{"compound": "alpha-quartz germanium dioxide", "system": "point defect N_O, x_N = 16.7%", "method": "GGA-PBEsol", "theoretical largest energy gap near the Fermi level [eV]": 1.527, "theoretical E_LUMO − E_HOMO [eV]": 0.713, "experiment": "undoped GeO2 (hexagonal, quartz type, P3121): band gap = 6.6 eV"}
{"compound": "hexagonal gallium phosphide", "system": "point defect Si_Ga, on 1 of 18 sublattice sites", "method": "GGA-PBEsol", "a [Å]": 3.835, "lattice parameter c [Å]": 6.280, "avg. dopant–NN distance (4 neighbors) [Å]": 2.281, "volume change per atom [%]": -0.427}
{"compound": "WMo2TaN4", "space_group": "P-6m2", "system": "point defect V_N× (next to 3 Mo and 3 Ta), 32-atom supercell", "method": "optB88-vdW", "density of states N(E) averaged over approximately EF ± 0.4 eV [states/eV per atom]": 0.388}
{"compound": "gamma-titanium aluminide (110)", "system": "film thickness 10.0 Å", "method": "r²SCAN", "remark": "doubtful: it includes the strain energy of another functional's geometry", "specific surface energy [J/m^2]": 1.77}
{"compound": "Sc2BiO4Br", "space_group": "P4/mmm", "method": "HSEsol", "theoretical min. direct gap [eV]": 3.494}
{"compound": "CaCd2P2 (11-20)", "space_group": "P-3m1", "system": "film thickness 4.3 Å", "method": "r²SCAN", "ionization potential [eV]": 4.80}
{"compound": "NbSe2", "space_group": "P63/mmc", "system": "neutral Se vacancy (site 2 of 2), 36-atom cell", "method": "LDA", "density of states N(E) averaged over approximately EF ± 0.4 eV [states/eV per atom]": 0.563}
{"compound": "beta-BiI", "space_group": "C2/m", "system": "Te substituting for I (site 2 of 2), 1 in 12", "method": "rVV10", "remark": "doubtful", "net spin magnetisation per cell [μB]": 0.500, "largest single-site spin moment (m_max) [μB]": 0.153}
{"compound": "ordered Sn0.2Si0.8C", "space_group": "P3m1", "system": "point defect N_C (site 3 of 5), on 1 of 20 sublattice sites", "method": "LDA", "a [Å]": 3.158, "lattice parameter c [Å]": 12.95, "avg. dopant–NN distance (4 neighbors) [Å]": 1.946, "volume change per atom [%]": -0.470}
{"compound": "zirconia (100)", "space_group": "Pca2_1", "system": "film thickness 10.6 Å", "method": "r²SCAN", "remark": "doubtful: it includes the strain energy of another functional's geometry", "specific surface energy [J/m^2]": 1.49, "experiment": "ZrO2 (amorphous): mean surface energy = 0.5 J/m² (surface in air, drop solution calorimetry)"}
{"compound": "In2GaAsSb2", "space_group": "P3m1", "method": "PET-MAD-S 1.6 (machine-learned potential)", "GH [GPa]": 25.00, "Young's modulus (Voigt–Reuss–Hill average) [GPa]": 63.89, "C11 [GPa]": 84.93, "C12 [GPa]": 30.00, "C13 [GPa]": 26.49, "C33 [GPa]": 95.60}
{"compound": "Y2Re2AlSb (010)", "space_group": "Amm2", "system": "film thickness 4.2 Å", "method": "GGA-PBE", "work function φ [eV]": 3.63}
{"compound": "ordered InSe0.5S0.5", "space_group": "Pmn2_1", "method": "RPBE", "remark": "doubtful: it includes the strain energy of another functional's geometry", "E_form [eV atom⁻¹]": -0.41}
{"compound": "BaAg2SnS4 (010)", "space_group": "I222", "system": "film thickness 10.7 Å", "method": "WC", "ionization potential [eV]": 5.44}
{"compound": "rocksalt lanthanum antimonide (001)", "space_group": "Fm-3m", "system": "film thickness 13.1 Å", "method": "MACE-MPA-0 (machine-learned potential)", "specific surface energy [J/m^2]": 0.48}
{"compound": "ordered Mg0.5Zn0.5O (11-20)", "space_group": "P3m1", "system": "film thickness 8.2 Å", "method": "r2SCAN+rVV10", "electron affinity χ [eV]": 3.44}
{"compound": "Mo2N", "space_group": "P63/mmc", "system": "(10-10) surface, 5.0 Å film", "method": "GGA-PBE", "mean nearest-neighbour (NN) spacing [Å]": 2.093, "height difference between the highest and lowest nuclei in the film [Å]": 3.119, "shortest interatomic distance [Å]": 2.085}
{"compound": "GaAl3As3Bi", "space_group": "R3m", "system": "(11-20) surface, 6.2 Å film", "method": "HSE", "theoretical min. direct gap [eV]": 0.589}
{"compound": "YNbO4", "space_group": "P21", "method": "GGA-PBEsol", "shortest interatomic distance [Å]": 1.923}
{"compound": "TiSnSi8C10", "space_group": "R3m", "method": "GGA-PBE", "remark": "doubtful", "GH [GPa]": 130.5, "Young's modulus (Voigt–Reuss–Hill average) [GPa]": 319.6, "C11 [GPa]": 410.5, "C12 [GPa]": 100.3, "C13 [GPa]": 64.10, "C33 [GPa]": 460.6}
{"compound": "SbAsI6", "space_group": "R3", "system": "sheet, 2 layers", "method": "r2SCAN+rVV10", "remark": "doubtful", "electron affinity χ [eV]": 3.92}
{"compound": "Sr2SnRuO6", "space_group": "I4/m", "method": "GGA-PBE", "remark": "not the ground state", "density [g/cc]": 6.177, "mean nearest-neighbour (NN) spacing [Å]": 2.133, "a [Å]": 5.676, "lattice parameter c [Å]": 8.195, "average distance between Ru and its 6 nearest neighbours [Å]": 2.020, "average distance between Sn and its 6 nearest neighbours [Å]": 2.089}
{"compound": "In3Al2GaP3As3", "space_group": "Cm", "system": "(010) surface, 12.3 Å film", "method": "PBE0@PBE", "theoretical min. direct gap [eV]": 2.681}
{"compound": "Bi2FeAlO6", "space_group": "R3", "system": "point defect Ti_Bi (site 2 of 2), on 1 of 8 sublattice sites", "method": "r²SCAN", "remark": "not the ground state", "net spin magnetisation per cell [μB]": 19, "largest single-site spin moment (m_max) [μB]": 4.080}
{"compound": "lead sulfite (010)", "space_group": "P2_1/m", "system": "film thickness 8.0 Å", "method": "GGA-PBE", "electron affinity χ [eV]": 3.33}
{"compound": "ordered Sc0.6In0.4N", "space_group": "R-3m", "system": "point defect V_N× (next to 6 Sc), supercell size: 30 atoms, reference: pure elements", "method": "optB88-vdW", "remark": "doubtful: it includes the strain energy of another functional's geometry", "formation enthalpy [eV]": 4.35}
{"compound": "CdSbS2Cl", "space_group": "Pnma", "system": "(001) surface, 19.2 Å film", "method": "HSE", "electron affinity χ [eV]": 4.31}
{"compound": "Si2CGe", "space_group": "P3m1", "method": "PBE+D3", "density of states N(E) averaged over approximately EF ± 0.4 eV [states/eV per atom]": 0.129}
{"compound": "ordered NbMoSe0.5S2.5", "space_group": "Pm", "method": "r²SCAN", "density [g/cc]": 5.788, "mean nearest-neighbour (NN) spacing [Å]": 2.434, "a [Å]": 6.295, "b-axis lattice constant [Å]": 3.302, "lattice parameter c [Å]": 8.795, "lattice parameter β (conventional cell) [degrees]": 104.5}
{"compound": "GeSi8C3", "space_group": "P3m1", "system": "point defect Ge_Si× (site 5 of 8), 36-atom supercell", "method": "GGA-PBEsol", "avg. 1NN radial relaxation around the defect (+ outward, − inward) [Å]": 0.104, "largest displacement magnitude among host-lattice atoms [Å]": 0.105}
{"compound": "Ti2WGe6 (001)", "space_group": "C222", "system": "film thickness 20.1 Å", "method": "PET-MAD-S 1.6 (machine-learned potential)", "specific surface energy [J/m^2]": 1.41}
{"compound": "ordered WNbSe1.5S0.5Te2", "space_group": "P3m1", "method": "rVV10", "remark": "doubtful: the cell and its end members may not have kept one structure", "energy relative to the composition-weighted average of WNbS2Te2 and WNbSe2Te2 in their P3m1 forms [meV/atom]": 7.154}